Simulation summary

## cubic Y₁₂Ni₆Sn [Im3̄], neutral Sn-on-Ni antisite, 38-atom supercell
DFT-LDA results
DOS near EF (about ±0.4 eV): 0.846 states/eV per atom

## CuC₃NH₄I, neutral N vacancy in a sheet, 40-atom supercell
HSE06 hybrid DFT results
calculated E_LUMO − E_HOMO: 0.680 eV
net spin magnetic moment per cell: 1 μ_B
maximum atom-resolved spin moment: 0.093 μ_B

## hexagonal WC [P-6m2], Sc substituting for W, 1 in 18
HSE06 hybrid DFT results
DOS near EF (about ±0.4 eV): 0.215 states/eV per atom

## orthorhombic Cd₂HgTe₃(010) [Imm2], 13.8 Å thin film
HSE06 hybrid DFT results
E_vac − E_VBM: 5.5 eV

## In3SbTe2 [P-3m1], Se substituting for Te, 1 in 8
r2SCAN meta-GGA results
substitution energy: -0.2 eV

## hexagonal ordered Ta₂Ga₀.₅Al₀.₅C [P6̄m2], N atom occupying a C lattice site, site fraction 1/8
GGA-PBEsol results
substitution energy: -0.6 eV

## Ta2Pt3S2Se8 [P-1], Sb substituting for Ta, 1 in 4
r2SCAN+D3(BJ) results
unit-cell edge length a: 3.686 Å
b: 8.320 Å
c-axis length: 11.47 Å
avg. dopant–NN distance (6 neighbors): 2.726 Å
ΔV/V (per-atom volumes): 4.430 %

## V3GaO8 [P1], Se substituting for O (site 6 of 8), 1 in 24
rMS-RPBEl results
net spin magnetic moment per cell: 6.001 μ_B

## tetragonal Ba₂RhIr₃Sn₄ [P4̄m2], neutral Ba vacancy, 30-atom supercell
r2SCAN+SOC results
DOS near EF (about ±0.4 eV): 0.568 states/eV per atom

## Zn2STe [R3m], neutral Zn vacancy (next to 3 S and 1 Te), 32-atom cell, from the pure elements
r2SCAN+SOC results
remark: doubtful: it includes the strain energy of another functional's geometry
defect formation enthalpy ΔHf: 2.5 eV

## BaAl2S4 [Cccm]
r2SCAN meta-GGA results
mean atomic volume: 26 Å³/atom

## rhombohedral YInSe₂ [R3m], neutral In-on-Se antisite (3-fold site), 28-atom supercell
r2SCAN meta-GGA results
maximum atom-resolved spin moment: 0.089 μ_B

## Ta₂CS₂, Nb atom occupying a Ta lattice site in a sheet, site fraction 1/14
HSE06 hybrid DFT results
work function Φ: 5.5 eV

## tetragonal Ag₂ZnAsS₄ [I4̄], neutral Zn vacancy, 32-atom supercell, referenced to the pure elements
MACE-MPA-0 (machine-learned potential) results
defect formation enthalpy ΔHf: 1.2 eV

## orthorhombic PuNiC₂(010) [Amm2], 6.8 Å thin film
HSE06 hybrid DFT results
work function Φ: 3.9 eV

## B2 RuAl [Pm3̄m], Sn atom occupying a Ru lattice site, site fraction 1/16
r2SCAN+rVV10 results
DOS near EF (about ±0.4 eV): 0.590 states/eV per atom

## orthorhombic HgZn₂S₃ [Fdd2]
MACE-MPA-0+D3(BJ) (machine-learned potential) results
remark: without LO-TO splitting
highest Γ-point phonon frequency: 327 1/cm

## hexagonal Ca₅Pb₃ [P6₃/mcm], In atom occupying a Pb lattice site, site fraction 1/12
GGA-PBEsol results
remark: doubtful
substitution energy: 0.4 eV

## triclinic MgTiO₃ [P1̄]
MACE-MPA-0 (machine-learned potential) results
lowest zone-centre optic mode frequency (negative when imaginary): 136.4 1/cm

## delta′-SrSiO₃ [P2₁/c], H atom occupying an O lattice site (site 3 of 6), site fraction 1/24
vdW-DF-cx results
remark: doubtful: it includes the strain energy of another functional's geometry
substitution energy: 6.8 eV

## cubic V₃Al [Pm3̄n], Ir atom occupying an Al lattice site, site fraction 1/8
r2SCAN meta-GGA results
remark: doubtful
substitution energy: -1.7 eV

## Ga3AlSe2S2 [P3m1], neutral Al vacancy, 32-atom cell
HISS results
remark: doubtful
net spin magnetic moment per cell: 1 μ_B

## tetragonal CaCo₄In₆(001) [I4̄2m], 9.5 Å thin film
GGA-PBEsol results
γ_surf: 1.4 J/m²

## tetragonal HfPdNi(110) [I4mm], 11.6 Å thin film
r2SCAN meta-GGA results
γ_surf: 1.7 J/m²